Simulation summary

| formula | system | functional | remark | thermodynamic charge transition level ε(0/-1) referenced to the Si0.5Ge0.5 valence band maximum [eV] | thermodynamic charge transition level ε(0/-2) referenced to the Si0.5Ge0.5 valence band maximum [eV] | thermodynamic charge transition level ε(-1/-2) referenced to the Si0.5Ge0.5 valence band maximum [eV] |
|---|---|---|---|---|---|---|
| Si dangling bond (backed by one Ge, one O and one Si) with As in place of the Si near the interface of HfO2/SiO2 on Si0.5Ge0.5(001) strained to Si | Si0.5Ge0.5 side, 0.6 Å from interface 1, i.e. the upper (001) face of Si0.5Ge0.5 meeting SiO2 | HISS | one site in one model; one charge is only metastable; the same calculation in HSE06 missed its lab check | 1.39 | 1.23 | 1.06 |